DFT results

CdZn2S3 in #146 was studied in PBE, where its lattice parameter along the a axis equals 6.857 Å and its unit-cell parameter c equals 19.50 Å.
Si substituting for C in C in Fd-3m (1 in 54) was studied in PBEsol, where its lattice parameter along the a axis equals 3.589 Å, its average bond length at the dopant site (4 nearest neighbors) equals 1.726 Å and its change in average atomic volume equals 3.027 %.
Cu2WS2Se2 in #3 was studied in PBE+D3(BJ), where its lattice parameter along the a axis equals 5.245 Å, its cell length b equals 5.445 Å, its unit-cell parameter c equals 5.451 Å, its crystal density equals 5.686 g/cm³, its nearest-neighbor distance averaged over all atoms equals 2.298 Å and its β (conventional cell) equals 90.79 deg.
A (100) film of CrO2 (about 9 Å thick) was studied in PBEsol, where its lattice parameter along the a axis equals 2.895 Å, its cell length b equals 4.400 Å, its nearest-neighbor distance averaged over all atoms equals 1.824 Å and its height difference Δz between the highest and lowest atoms equals 8.399 Å.
Within PBEsol, zinc on the germanium site (site 1 of 2) in Ag5CuGe2 in #25 (Zn doping level: 12.5%) is found to have a lattice parameter along the a axis of 4.570 Å, a cell length b of 5.700 Å, a unit-cell parameter c of 4.906 Å, an average bond length at the dopant site (12 nearest neighbors) of 2.792 Å and a change in average atomic volume of -0.688 %.
Carbon on the nitrogen site (site 1 of 2) in beta-trisilicon tetranitride (C doping level: 6.25%) was studied in PBEsol, where its lattice parameter along the a axis equals 7.690 Å, its unit-cell parameter c equals 2.905 Å, its average bond length at the dopant site (3 nearest neighbors) equals 1.815 Å and its change in average atomic volume equals 1.446 %.
Within PBEsol, InGa2P2Sb in P3m1 is found to have a lattice parameter along the a axis of 4.062 Å, a unit-cell parameter c of 10.28 Å, a crystal density of 4.952 g/cm³, a nearest-neighbor distance averaged over all atoms of 2.467 Å and a minimum distance between any two atoms of 2.369 Å.
N substituting for O (2-fold site) in LaCu2InO4 in C2/m (under +2% of biaxial strain in the (001) plane (on the ordered crystal's own axes), 6.25% N) was studied in PBE, where its lattice parameter along the a axis equals 11.92 Å, its cell length b equals 3.716 Å, its unit-cell parameter c equals 6.142 Å, its average distance from the impurity site to its closest neighbour equals 1.784 Å and its change in average atomic volume equals -0.030 %.